Task: estimate the HSE06 with spin–orbit coupling result for holes in magnesium ultraphosphate (P2_1/c) (remark: The holes are so heavy that they may hop rather than move in bands, which the calculation assumes).
Answer: Seebeck coefficient at 300 K (doping 1e+18 per cm³) 741 μV/K, Seebeck coefficient at 300 K (doping 1e+19 per cm³) 543 μV/K, Seebeck coefficient at 300 K (doping 1e+20 per cm³) 344 μV/K and Seebeck coefficient at 300 K (doping 1e+21 per cm³) 143 μV/K

Task: estimate the HSE06 with spin–orbit coupling result for free carriers (electrons) in CdMg2Te3 (Cc).
Answer: Seebeck coefficient at 300 K (doping 1e+18 per cm³) -267 μV/K, Seebeck coefficient at 300 K (doping 1e+19 per cm³) -102 μV/K and Seebeck coefficient at 300 K (doping 1e+20 per cm³) -26 μV/K

Task: estimate the r2SCAN with spin–orbit coupling result for free carriers (electrons) in cubic perovskite cesium calcium tribromide.
Answer: Seebeck coefficient at 300 K (doping 1e+18 per cm³) -580 μV/K, Seebeck coefficient at 300 K (doping 1e+19 per cm³) -383 μV/K, Seebeck coefficient at 300 K (doping 1e+20 per cm³) -196 μV/K and Seebeck coefficient at 300 K (doping 1e+21 per cm³) -64 μV/K

Q: What does r2SCAN with spin–orbit coupling give for holes in PMCA copper zinc tin sulphide (remark: The undoped crystal's own electrons and holes change the coefficient by 10 μV/K or more up to 10¹⁸ per cm³ at 300 K, up to 10²⁰ at 600 K and up to 10²⁰ at 900 K, and the second set's often at heavier doping and lower temperature too. Those values, of which some even have their sign reversed, hang on the gap, and on giving electrons and holes the same relaxation time. r2SCAN usually makes a gap too narrow. HSE06 gives these bands a gap of 0.98 eV)?
A: The Seebeck coefficient at 300 K (doping 1e+18 per cm³) is 299 μV/K, the Seebeck coefficient at 300 K (doping 1e+19 per cm³) is 355 μV/K, the Seebeck coefficient at 300 K (doping 1e+20 per cm³) is 185 μV/K and the Seebeck coefficient at 300 K (doping 1e+21 per cm³) is 72 μV/K.